Simulation summary

formula	system	method	remark	top zone-centre optical mode [cm⁻¹]
AlB2-type HfB2	ε_[0001] = -1.5%, uniaxial	PET-OMat-S (machine-learned potential)	without LO-TO splitting	777